DFT results

compound & space group & system & theory & remark & result \\
\hline
Li$_{12}$Ag$_6$In (0001) surface & R$\bar{3}$ & - & RPBE & on (0001), O next to Li, H to Ag and Li & RPBE energy barrier for H$_2$O dissociation from the molecularly adsorbed state 0.23 eV; DFT-RPBE transition state energy for dissociative chemisorption of H$_2$O -0.299 eV; RPBE dissociative adsorption energy of H$_2$O (adjacent fragments) -1.92 eV \\
Ti3Re2Ga & P4/mmm & (001) surface & RPBE & on the Ti side of (001), nearest to Ti & RPBE energy barrier for H$_2$O dissociation from the molecularly adsorbed state 0.23 eV; DFT-RPBE transition state energy for dissociative chemisorption of H$_2$O -0.29 eV \\
ZrTa$_2$B$_4$ (112) surface & Immm & - & RPBE & on (112), O next to Ta, H to B and Ta & RPBE energy barrier for H$_2$O dissociation from the molecularly adsorbed state 0.33 eV; DFT-RPBE transition state energy for dissociative chemisorption of H$_2$O -0.388 eV \\
La$_3$Ag$_4$Si$_4$ (114) surface & Immm & - & RPBE & on (114), O next to La, H to La and Si & RPBE energy barrier for H$_2$O dissociation from the molecularly adsorbed state 0.38 eV; DFT-RPBE transition state energy for dissociative chemisorption of H$_2$O -0.18 eV \\